Calculations on Sr vacancy in SrLaGaO4 [I4mm] (in the growth that favours it most) with r2SCAN with HSE06 band edges (remark: further charges may be stable) yield a defect formation enthalpy with the Fermi energy at midgap of 1.42 eV.

Calculations on the V_O defect in Rb₅LiO₂Te [P4/mmm] with r2SCAN+rVV10 with HSE06 band edges (remark: further charges may be stable) yield a number of unpaired electrons per defect of charge +2 of 0.00, a number of unpaired electrons per defect of charge +1 of 1 and a number of unpaired electrons per defect of charge 0 of 0.00.

Calculations on the As_Al defect in ordered AlSb₀.₁₂₅As₀.₈₇₅ [F4̄3m] (site 16e at 0.13 0.13 0.13) with r2SCAN with HSE06 band edges yield a PL band width W(300 K) for hole capture by the 0 state of 0.22 eV.

Calculations on the (110) face of ordered AgSn₀.₅Si₀.₅Te₂ [Fmm2] (Te-terminated, with Te and Ag₂SnSi beneath, from the bulk band edges) with r2SCAN+rVV10 yield an E_vac − E_CBM of 4.49 eV.